According to r²SCAN + Landauer transport, Mg at the Σ5 (210)[001] symmetric tilt grain boundary in bcc W (substituting for W, 1.11 solute atoms per nm²) (remark: this method missed its lab check on pure metals' clean boundaries; may not be converged) has a solute-induced increase in specific grain boundary resistance of 0.11 fΩ m², a Sharvin-corrected specific resistance of 1.53 fΩ m², a 1 − T̄ (T̄ = mean electron transmission probability) of 56.6 % and a Landauer–Büttiker conductance per unit area of 0.3701 ×10¹⁵ S/m².

At the PBEsol on r²SCAN+rVV10 geometries level, Ce-alloyed CaTiO3 perovskite with 1 Ce on the Ti sublattice per 8 formula units (zero stress, P1, pseudocubic a ≤ b ≤ c) (remark: not checked against measurements) shows a site-averaged aa component of the Ca Born effective charge tensor of 2.46 e, a bb component of the Born effective charge tensor averaged over Ca sites of 2.43 e, a Born effective charge along c averaged over all Ca ions of 2.47 e, a site-averaged aa component of the Ti Born effective charge tensor of 6.31 e, a bb component of the Born effective charge tensor averaged over Ti sites of 6.27 e and a Born effective charge along c averaged over all Ti ions of 6.12 e.

According to HSE, Ga on Si's site next to Ti on Si's site in 4H-SiC in P63mc (4H polytype, charge 0, spin 1/2, on the hexagonal site of Si and the quasi-cubic site of Si, about Cs symmetry, nucleus: Si with 4 C at 1.86 to 1.89 Å, 1.86 Å from the atom with the most spin, mean of 2 alike) (remark: probably depends on the cell's size) has a Voronoi spin population of the atom of -0.001 electrons, a s-orbital spin population in the atom's PAW sphere of -0.001 electrons, a p-orbital spin population in the atom's PAW sphere of -0.003 electrons and an integrated d spin density inside the atomic PAW sphere of 0.004 electrons.

According to r²SCAN-D4/SMD//B3LYP-D4, the aqueous etch step in which OH⁻ breaks the Si-O bond of the Si(CH2Cl)(CH3)2-OSiH3 cluster (a model for a silylated oxide or low-k layer) (with 3 extra explicit water molecules and 1 M etchant, via an associative route) (remark: this method missed its lab check) has a Gibbs energy of activation at 25 °C taken as the largest increase from the reactants or any preceding minimum of 63.2 kJ/mol and a common logarithm of the transition-state theory (TST) rate per bond per second in 1 molar etchant at 25 °C of 1.7.

At the level of a mean-field microkinetic model on r²SCAN+rVV10//rev-vdW-DF2 (worse than guessing on published processes), thermal ALD of Ni on Ni(111) using Ni(CH2CHCH2)2 and CH3CH(CH3)OH (doses: 10 Pa for 2 s then 100 Pa for 10 s, with 5 s purges) (remark: this model missed its lab check; the model has no sink for the precursor's carbon, so any that stays limits growth; unlimited, CVD-like growth from an endless supply of gas, with solid C favoured) shows a net Ni gain per ALD cycle at a substrate temperature of 400 °C of 2.2 atoms/nm².

At the r²SCAN molecular dynamics level, one impact of a neutral 25 eV Ne atom on F/Si(100)-(2×1) (two F per dimer, one on each atom) (incident along the surface normal, on a trajectory passing 1.31 Å from the Si atom 2.5 Å below the top and 0.63 Å from the Si atom 3.9 Å below the top, substrate at 0 K, depth measured down from the topmost host atom, negative above it) (remark: one trajectory, not a mean) shows a distance between the projectile and the closest atom at time 0.8 fs of 2.84 Å, a distance between the projectile and the closest atom at time 5 fs of 2.44 Å, a distance between the projectile and the closest atom at time 9.3 fs of 2.18 Å, a distance between the projectile and the closest atom at time 13.5 fs of 2.10 Å, a distance between the projectile and the closest atom at time 17.7 fs of 2.24 Å and a distance between the projectile and the closest atom at time 22 fs of 2.56 Å.

According to r²SCAN, tantalum trialuminide (TaAl3) in I4/mmm (D022 structure, shear on the (110) plane in the [1-10] direction, remaining stresses relaxed to zero) (remark: not checked against measurements; approximate; only a few wavevectors were tested) has a Cauchy stress at the first lattice instability (soft-phonon type) of 11.1 GPa and a γ_eng at first instability of 16.4 %.

According to optB88-vdW//rev-vdW-DF2, Al(dmap) adsorbed on Al-terminated Ni2Al3(10-11) (dmap: 1-dimethylamino-2-propoxide) (remark: the same calculation in rev-vdW-DF2 missed its lab check) has a reaction energy of formation from solid aluminum and the gases CH4, H2O, NH3 and H2 of 1.90 eV.

According to GGA-PBEsol, the band of the antisymmetric N-C stretch of CH3 bonded to N (mixed with the rock of CH3 bonded to N; the 3rd highest in wavenumber of 3 such; 3 modes per cell) at the reacting site after the step Ti(NMe2)4 → Ti(NMe2)3* + NMe2* on bare (111)-oriented Ir (supercell cross-section 1.0 nm²) (remark: such values missed their lab check in r2SCAN+rVV10; the product may have lower forms) has an intensity-weighted ⟨ν̃_harm⟩ of 999 cm⁻¹.

At the RPBE on rescaled r²SCAN geometries level, a freestanding (111) thin film (t = 0.49 nm) of AlSc in Pm-3m (5-layer slab, Al-terminated on both sides) (remark: partly reconstructed from the ideal cut; functionals differ widely on its moments) shows a density of states at the Fermi level of 1.16 states/(eV atom).

At the r²SCAN molecular dynamics level, the recoil ejection of HfCl2 from the surface of rearranged form of bare monoclinic HfO2(001), then modified (added HCl: 5.7 per nm²) (kick along the outward normal to the group HfCl2 as a whole with ligands that it shared with its neighbours, which has 5 Hf-O and 1 Cl-Hf bonds to the surface and whose Hf lies 2.20 Å below the highest atom, 1.06 nm² cell at 0 K, one trajectory after a recoil of 10.75 eV) (remark: may be off, as the trajectory didn't conserve energy well) shows a HfCl2(OH)2 desorption angle, measured from the normal as it comes clear of 16 deg, an E_trans,∥(HfCl2(OH)2) on clearing the surface of 0.04 eV, a rotational and vibrational kinetic energy of HfCl2(OH)2 on leaving the surface of 0.80 eV, a slab kinetic energy at the moment of HfCl2(OH)2 escape of 3.44 eV and a maximum substrate atom displacement at the moment of HfCl2(OH)2 escape of 2.36 Å.

According to ωB97M-V/SMD//B3LYP-D4 with no outer waters, the aqueous conversion of [VO(C2O4)(H2O)3] (distorted octahedral, doublet, ligand bound by 2 carboxyl O) to [VO(C2O4)(H2O)2] (square pyramidal, doublet, ligand bound by 2 carboxyl O) (balanced by liquid water; ligand, in any protonation state: oxalate) (remark: not checked against measurements) has a standard free energy change ΔG° at 25 °C of 2.3 kJ/mol.